| compound | case | functional | remark | C_Q(⁷¹Ga) [MHz] |
|---|---|---|---|---|
| a-GaZnO (Ga:Zn = 5:1) | Ga atom (bonded to 4 O; 2.72 Å from the defect) at interstitial H (charge -1; as H on metal; nearest metals Ga at 1.5 Å, Ga at 2.7 Å, Ga at 2.8 Å, Ga at 3.2 Å and Zn at 3.4 Å) | HSE06 on r2SCAN geometries | such values missed their lab check; a learned potential made the glass; usually not the lowest form at this charge | -24.5 |
| a-GaZnO (Ga:Zn = 1:1) | Ga atom (bonded to 4 O at 1.84 to 1.89 Å) (the higher in coupling of 2 such), quenched structure 4, no defects | LAK on r2SCAN geometries | such values missed their lab check; a learned potential made the glass; the sign means little, as η is near 1 | 16.3 |
| amorphous Ga-Zn oxide (Ga:Zn = 2:1) | Ga atom (bonded to 4 O at 1.82 to 1.90 Å) (the 3rd highest in coupling of 4 such), defect-free, quenched sample 7 | r2SCAN with semicore states | such values missed their lab check; a learned potential made the glass | 14.1 |
| amorphous In-Ga oxide (In:Ga = 1:2) | Ga atom (bonded to 4 O; 3.46 Å from the defect) at an O vacancy (charge +2; the missing O was bonded to 2 In and 1 Ga; nearest metals In at 2.1 Å, Ga at 2.2 Å, In at 2.5 Å, In at 2.9 Å and In at 3.1 Å) | HSE06 on r2SCAN geometries | such values missed their lab check; a learned potential made the glass; includes a lasting rearrangement of the glass | 15.5 |